Computed values

When an O atom (bonded to 2 In, 1 Ga and 1 Zn; 2.77 Å from the defect) at an O vacancy (charge 0; the missing O was bonded to 3 In and 1 Zn; nearest metals Zn at 1.6 Å, In at 1.6 Å, In at 2.3 Å, In at 2.5 Å and Ga at 3.6 Å) in InGaZnO4 in the amorphous phase is calculated with HSE06 on r2SCAN geometries (remark: such values missed their lab check; a learned potential made the glass), the nuclear quadrupole coupling constant C_Q of ¹⁷O is 2.95 MHz.